the reaction CCCHO* → CHCC* + O* on Ir(100)
functional: r2SCAN+rVV10//rev-vdW-DF2
remark: the same calculation in rev-vdW-DF2 missed its lab check
barrier height from the adsorbed reactant to the transition state: 0.96 eV

third transition state in the aqueous cleavage of the Si-O bond of SiF3-OSi(OH)3 (a cluster model of SiO2) by acetic acid, 3 further explicit waters, etchant at 1 mol/L, associative path; at this point: Si-O breaks and H transfer
functional: ωB97M-V/SMD//B3LYP-D4
Wiberg bond index of the Si–O bond to the leaving group: 0.04
IAO charge on the central Si atom: 2.02 e
IAO partial charge of the leaving oxygen atom: -0.92 e

clean Al(111), ordered monolayer of the thiol C6H5F9S (R-SH → RS* + ½ H2, R = 1H,1H,2H,2H-perfluorohexyl), grafting density 3.63 molecules/nm², 1 per simulation cell
functional: rev-vdW-DF2
remark: not checked against measurements
work function Φ of the uncoated substrate: 4.25 eV

clean Ag(111), ordered monolayer of the carboxylic acid C12H24O3 (R-COOH → RCOO* + ½ H2, R = 11-hydroxyundecyl), grafting density 5.56 molecules/nm², 2 per simulation cell
functional: BEEF-vdW on rev-vdW-DF2 geometries
remark: not checked against measurements
energy of reaction per attached molecule starting from the unfunctionalised substrate and the gas (negative if downhill): -0.63 eV
work function Φ of the uncoated substrate: 4.65 eV

quartz (SiO2) (P3_221, no. 154), Ga–K complex (Ga_Si–K_i), charge +1, spin 1/2, about C1 symmetry, nucleus: Ga with 4 O at 1.75 to 1.93 Å, part of the defect, 1.93 Å from the atom with the most spin
functional: HSE06
remark: HSE06, which gave the structure, may spread the hole too far; the isotropic part lacks core polarization
Fermi contact term for ⁶⁹Ga: -77.9 MHz
dipolar hyperfine coupling T(⁶⁹Ga) (A∥ = A_iso + 2T): -1.64 MHz

amorphous In-Zn-O with In:Zn = 1:3, In atom (with a share of the trapped electrons; neighbours O at 2.12, 2.17, 2.19 and 2.29 Å; nearest metal In at 2.88 Å; 2.2 Å from the defect) at an O vacancy holding one H (charge -1; as H on metal; the missing O was bonded to 2 In and 1 Zn; nearest metals Zn at 1.9 Å, In at 2.1 Å, In at 2.2 Å, Zn at 2.6 Å and Zn at 2.9 Å)
functional: LAK on r2SCAN geometries
remark: such values missed their lab check, which had only other elements; a learned potential made the glass; it may ionize in a larger cell; metals trap two of the electrons, and in HSE06 such forms are almost never as stable as charge +1
¹¹⁵In quadrupolar coupling constant C_Q: 178 MHz
asymmetry parameter η of the electric field gradient tensor: 0.36

4H-SiC (P63mc), Al on Si's site next to a vacancy of C, on the hexagonal site of Si and the quasi-cubic site of C, net spin 0 μB at charge -1 and 1 μB at charge -2, in a metastable form at charge -1
functional: HSE06
remark: the spin is unsure
ΔQ (-1/-2): 1.91 amu^½ Å
maximum ionic displacement between the -1 and -2 charge states: 0.22 angstrom

ferroelectric orthorhombic HfO2, H–O complex (H_i–O_i), charge -3, C1 symmetry, local vibrational mode: the 3rd highest of 4
functional: r2SCAN
KE(defect H)/KE(mode): 0.87
KE(defect O)/KE(mode): 0.04
fraction of the mode's kinetic energy on one O atom 2.10 Å from the defect H atom: 0.02

hydroxylated β-Ga2O3(010), with 5.8 terminal OH and 5.8 bridging OH per nm², C atom (in C4H12N2Sn; bonded to 3 H and N; one of 4 alike) of the adsorbed product of the step O-H* + O-Sn(NMe2)3* → (O)2Sn(NMe2)2* + HNMe2 (earlier: Sn(NMe2)4 binds at O-H and loses NMe2 as HNMe2), coverage 0.73 per nm²
functional: HSE06 ΔSCF on r2SCAN+rVV10 geometries
remark: not checked against measurements; the product may have lower forms
C 1s core-level shift (CLS) referenced to C with 3 H and one N as bonded neighbors in the isolated Sn(NMe2)4 molecule: -0.96 eV

hydroxylated α-Al2O3(0001) slab bearing 15.3 bridging OH per square nanometer of surface, band of the bend of OH bonded to two Al (the 3rd highest in wavenumber of 3 such; one mode per cell) at the reacting site before the step O-H* + HfBr4 → O-HfBr3* + HBr, slab model with a cell area of 1.4 nm²
functional: r2SCAN+rVV10
remark: such values missed their lab check in r2SCAN+rVV10; less sure, as it couples to atoms that were held
ω_harm: 763 cm⁻¹
harmonic frequency of the deuterated isotopologue (D replacing H): 607 cm⁻¹

otherwise H-saturated Ge(110), reaction CH3* + H* → CH4(g) (recombinative desorption) at two top atoms that face each other across a trough (Ge-CH3 and Ge-H), 1.36 nm² simulation cell
functional: RPBE//r2SCAN+rVV10
remark: not checked against measurements; a state with two lone dangling bonds may have a lower, spin-polarized form
reaction energy with products at infinite separation: 0.64 eV
reaction energy to the adsorbed products, before desorption: 0.68 eV
product desorption energy: -0.04 eV

single Re atom adsorbed on Cu(100)
functional: r2SCAN+rVV10
remark: this method missed its lab check on metal adatoms; functionals disagree on its spin
E_ad, free-atom reference (negative for exothermic adsorption): -3.562 eV